crystal, space group, system, functional, remark, result
ZnCuPt2, #166, -, r²SCAN, -, unit-cell edge length a 2.789 Å; cell parameter along the c axis 25.02 Å
InAg5, #160, "zinc on the indium site, 1 in 4", r²SCAN, -, unit-cell edge length a 2.968 Å; cell parameter along the c axis 42.25 Å; mean dopant–neighbour distance over the 12 closest atoms 2.942 Å; atomic volume change ΔΩ/Ω0 -2.292 %
SrCu3Si2, P63/mmc, -, r²SCAN, -, unit-cell edge length a 4.030 Å; cell parameter along the c axis 14.38 Å
SrNi2Ga2, Cmme, "Co substituting for Ni (5-fold site), 1 in 12", r²SCAN, -, unit-cell edge length a 5.993 Å; unit-cell parameter b 6.014 Å; cell parameter along the c axis 9.747 Å; mean dopant–neighbour distance over the 5 closest atoms 2.434 Å; atomic volume change ΔΩ/Ω0 -0.178 %
TaRu3, R-3m, -, r²SCAN, -, unit-cell edge length a 5.517 Å; cell parameter along the c axis 19.82 Å; density ρ 13.85 g cm⁻³; mean nearest-neighbour (NN) spacing 2.681 Å; minimum distance between any two atoms 2.673 Å
chalcopyrite AlCuSe2, -, "carbon on the selenium site, 3.12% C", r²SCAN, -, unit-cell edge length a 5.571 Å; cell parameter along the c axis 10.96 Å; mean dopant–neighbour distance over the 4 closest atoms 1.929 Å; atomic volume change ΔΩ/Ω0 -1.622 %
ordered PdSe0.5S1.5, #4, "bismuth on the selenium site, 1 in 4", r²SCAN+rVV10, -, unit-cell edge length a 5.737 Å; unit-cell parameter b 5.640 Å; cell parameter along the c axis 7.213 Å; mean dopant–neighbour distance over the 3 closest atoms 2.605 Å; atomic volume change ΔΩ/Ω0 -1.791 %
BaW4O12, Im-3m, -, r²SCAN, -, unit-cell edge length a 7.725 Å
AuPdPt2Ba6, #146, "manganese on the platinum site (site 1 of 2), 1 in 6", r²SCAN, -, unit-cell edge length a 7.999 Å; cell parameter along the c axis 22.15 Å; mean dopant–neighbour distance over the 6 closest atoms 3.383 Å; atomic volume change ΔΩ/Ω0 1.053 %
ZnAuRbS2, #12, "bromine on the sulfur site, 1 in 12", r²SCAN, -, unit-cell edge length a 6.049 Å; unit-cell parameter b 13.21 Å; cell parameter along the c axis 6.536 Å; atomic volume change ΔΩ/Ω0 3.369 %
TaTi4C4, #87, -, r²SCAN, -, unit-cell edge length a 6.917 Å; cell parameter along the c axis 4.304 Å
Ga9TiSc2, #123, -, r²SCAN, -, unit-cell edge length a 4.030 Å; cell parameter along the c axis 12.10 Å
SrCa2Zn2Ga2, R-3m, -, r²SCAN, -, unit-cell edge length a 4.525 Å; cell parameter along the c axis 30.28 Å; density ρ 4.063 g cm⁻³; mean nearest-neighbour (NN) spacing 2.844 Å; minimum distance between any two atoms 2.614 Å
MoOBr4, #1, -, r²SCAN+rVV10, -, unit-cell edge length a 3.928 Å; unit-cell parameter b 6.590 Å; cell parameter along the c axis 6.590 Å; density ρ 4.609 g cm⁻³; mean nearest-neighbour (NN) spacing 2.212 Å; average nearest-neighbor distance for bromine atoms 2.463 Å
Sr2MgRh4As3, C222, "Au substituting for Rh (site 2 of 3), 1 in 12", r²SCAN, -, unit-cell edge length a 6.015 Å; unit-cell parameter b 5.973 Å; cell parameter along the c axis 10.56 Å; mean dopant–neighbour distance over the 4 closest atoms 2.659 Å; atomic volume change ΔΩ/Ω0 1.324 %
Ni2CuSn, P4/mmm, -, r²SCAN, -, unit-cell edge length a 3.790 Å; cell parameter along the c axis 3.606 Å
InPd3As, #1, -, GGA-PBEsol, -, unit-cell edge length a 4.162 Å; unit-cell parameter b 5.594 Å; cell parameter along the c axis 7.542 Å
ZnRh2Sr, -, "film with its surfaces parallel to the (11-20) planes, about 11 Å thick (on the ordered crystal's own axes)", GGA-PBEsol, -, unit-cell edge length a 5.810 Å; unit-cell parameter b 7.276 Å; mean nearest-neighbour (NN) spacing 2.588 Å; thickness t measured between outermost atomic centres 8.921 Å
In5AgLa, #123, "strontium on the lanthanum site, 1 in 4", r²SCAN, -, unit-cell edge length a 4.893 Å; cell parameter along the c axis 7.589 Å; mean dopant–neighbour distance over the 14 closest atoms 3.433 Å; atomic volume change ΔΩ/Ω0 0.479 %
Al3PtTa2, #194, -, r²SCAN, -, unit-cell edge length a 5.163 Å; cell parameter along the c axis 8.001 Å; density ρ 11.47 g cm⁻³; mean nearest-neighbour (NN) spacing 2.627 Å; mean Ta–neighbor distance (16 nearest neighbors) 3.006 Å
Mn3Cr3O8, #12, "vanadium on the chromium site (site 1 of 2), 1 in 6", r²SCAN, not the ground state, unit-cell edge length a 10.43 Å; unit-cell parameter b 5.961 Å; cell parameter along the c axis 5.914 Å; mean dopant–neighbour distance over the 6 closest atoms 2.031 Å; atomic volume change ΔΩ/Ω0 0.283 %
Zr4N5, #12, -, r²SCAN, -, unit-cell edge length a 10.78 Å; unit-cell parameter b 3.224 Å; cell parameter along the c axis 8.120 Å
LaY2Pd9, P4/mmm, -, r²SCAN, -, unit-cell edge length a 4.134 Å; cell parameter along the c axis 12.37 Å
monoclinic Sc2O3, -, "gold on the scandium site (site 2 of 3), 1 in 12", HSE, -, unit-cell edge length a 13.40 Å; unit-cell parameter b 3.204 Å; cell parameter along the c axis 8.007 Å; atomic volume change ΔΩ/Ω0 2.254 %